DFT results

rhombohedral Pt₃Cu₂ in No. 166, P = 4 GPa / HSE06 / cell volume per atom 13.8 Å³ per atom